Calculated properties

Calculations on AlSi3Sr3 (C2/m) with r²SCAN yield a resistivity–mean free path product along the worst axis of 106 ×10⁻¹⁶ Ω m².